Calculated properties

When Mg4Rh2Ag3 in P-3m1 is calculated with DFT-PBEsol, the bulk modulus is 100 GPa.

When the (110) surface of CsRbTe3 in Cmc21 (6.8 Å film) is calculated with HSE12, the ionization potential is 4.47 eV.

When Ag3Br4Cl in Cm is calculated with DFT-r2SCAN, the density is 5.168 g/cm³, the mean distance to the nearest neighbour is 2.570 Å, the lattice constant a is 11.58 Å, the lattice constant b is 6.374 Å, the lattice constant c is 8.260 Å and the β of the conventional cell is 134.3 °.

When a neutral O interstitial in Ca3CuIn3Si2 in P31m (27-atom cell) is calculated with DFT-r2SCAN, the density of states within about 0.4 eV of the Fermi level is 0.255 states/eV per atom.

When a neutral cobalt vacancy defect (VCo) in Nb2RhCo2 in P4/mbm (relative to the pure elements, supercell of 30 atoms) is calculated with DFT-HSE06 (remark: doubtful: it includes the strain energy of another functional's geometry), the formation energy is 0.55 eV.

We ran DFT-PBEsol on the (0 1 0) surface plane of MnFe3Co in Cm (5.9 Å slab) and found that its surface energy is 2.92 J/m².

When a neutral lanthanum vacancy defect (VLa) (12-fold site) in La2Al2Ge in Cmcm (relative to the pure elements, supercell of 30 atoms) is calculated with DFT (LDA) (remark: doubtful: it includes the strain energy of another functional's geometry), the formation energy is 4.02 eV.

We ran HISS+SOC on the (1 1 0) surface plane of TaRh2Ga in P4/mmm (8.1 Å slab) and found that its calculated band gap is 0.00 eV.

We ran DFT-PBEsol on a (101) surface slab of Sr3Co2O4Cl2 (approx. thickness 8 Å, Mn instead of the outermost Co) and found that its density of states within about 0.2 eV of the Fermi level is 0.319 states/eV per atom, its spin polarisation near the Fermi level is -71.65 % and its largest spin moment on one atom is 3.783 μB.

We ran DFT-PBEsol on the (010) surface of CdHgZn2Te4 in Cm (6.6 Å film) and found that its electron affinity is 3.63 eV.

We ran SevenNet-0 (machine-learned potential) on the (1 0 0) surface plane of CsBi2F7 in Cmmm (14.5 Å slab) and found that its surface energy is 0.22 J/m².

When HgGeS in Pmn2_1 is calculated with BEEF-vdW (remark: doubtful: it relaxed to a cell whose proportions differ from the given one's by over 8%), the volume is 29.8 Å³ per atom.

When a neutral carbon vacancy defect (VC) in Mn4AlSnC2 in P-6m2 (relative to the pure elements, supercell of 32 atoms) is calculated with DFT-PBEsol (remark: not the ground state), the formation energy is 1.48 eV.

We ran DFT-HSE06 on a neutral Zr vacancy (site 2 of 2) in Zr2Ti3NbN6 in Pmm2 (48-atom cell, from the pure elements) (remark: doubtful: it includes the strain energy of another functional's geometry) and found that its formation energy is 3.23 eV.

We ran MACE-MPA-0 (machine-learned potential) on NbPt2 in Immm and found that its formation energy is -0.71 eV per atom.

When oxygen replacing sulfur (OS) in BaAl2S2Se2 in Cccm (sublattice concentration 1/8) is calculated with PBEsol+D3 (remark: doubtful: it includes the strain energy of another functional's geometry), the substitution energy is -1.83 eV.